Simulation summary

PBEsol ΔSCF on HSE06 geometries run on a-Al2O3-coated a-InGaZnO4, O atom (bonded to 1 H at 0.99 Å, 1 Ga at 1.91 Å and 1 Zn at 1.98 Å; bonded to the added H; 1.5 Å into the amorphous InGaZnO4 from the interface) at Fe on Ga's site with added H (charge +1; spin moment 5 μB; 1.6 Å into the amorphous InGaZnO4 from the interface) in a stack (remark: atoms' shifts narrowly missed their lab check; one small model of the interface) finished: initial-state term of ΔEB(O 1s) relative to the same atom in the defect-free model = 1.64 eV, final-state contribution to the O 1s core-level shift relative to the same atom without the defect = 0.58 eV